DFT results

1. TaNbCo5Ni (P4/mmm), neutral Co vacancy (next to 8 Co and 4 Nb), 32-atom cell, from the pure elements: r²SCAN (remark: doubtful: the cells may be in different spin or electronic states, so their differences needn't come from the stated change) E_form 1.0 eV
2. BaTiO3 (C2/m), neutral H interstitial, 30-atom cell, from the pure elements: MACE-MPA-0 (machine-learned potential) E_form -0.2 eV
3. CaZr3N4 (P6_3/mmc), neutral N vacancy (next to 6 Zr), relative to the pure elements, supercell of 48 atoms: r2SCAN+SOC (remark: doubtful: it includes the strain energy of another functional's geometry) E_form 3.7 eV
4. Ba2ZrRuO6 (Fm-3m), neutral Zr-on-Ba antisite, 30-atom cell, from the pure elements: PBEsol E_form 1.1 eV
5. LaCu2O4 (I4_1/a), neutral Cu vacancy, relative to the pure elements, supercell of 28 atoms: r²SCAN E_form 3.2 eV
6. NbNi5 (F-43m), neutral Nb vacancy, 24-atom host supercell, Nb-rich regime: r²SCAN E_form 5.1 eV
7. Sc3InAl2N6 (C2/m), neutral In antisite on the Sc site (site 2 of 2), relative to the pure elements, supercell of 36 atoms: PBEsol E_form 4.8 eV
8. Cu3In7 (Im-3m), neutral In antisite on the Cu site, 40-atom host supercell, Cu-rich regime: PET-OMat-S (machine-learned potential) E_form 0.6 eV
9. HfZr3Al2C2 (P3m1), neutral C interstitial, relative to the pure elements, supercell of 32 atoms: HSE06 (remark: doubtful: it includes the strain energy of another functional's geometry) E_form 1.4 eV
10. Rh2Pd (P-3m1), neutral interstitial B, 27-atom host supercell, Pd-rich regime: HSE06 (remark: doubtful: it includes the strain energy of another functional's geometry) E_form -0.9 eV
11. CoPtNi2Al4 (I4/mmm), neutral Pt antisite on the Ni site, relative to the pure elements, supercell of 32 atoms: LDA (remark: doubtful: it includes the strain energy of another functional's geometry) E_form -0.8 eV
12. CoNi3 (P-6m2), neutral Ni antisite on the Co site, 36-atom host supercell, Ni-rich regime: r²SCAN E_form 0.2 eV